Computed values

According to DFT (PBEsol), Pd2 V1 (Immm) has a near-Fermi-level density of states (DOS, window half-width ≈ 0.2 eV) of 0.815 states/eV per atom, a mean carrier speed at the Fermi energy of 4.068 10⁵ m/s, a direction-averaged Drude plasma frequency of 5.472 eV and a (ρλ)_avg over directions of 7.564 10⁻¹⁶ Ω m². According to r2SCAN meta-GGA, InAlSb2 (P-4m2) has a lowest zone-center optical phonon frequency (negative if imaginary) of 39.46 1/cm.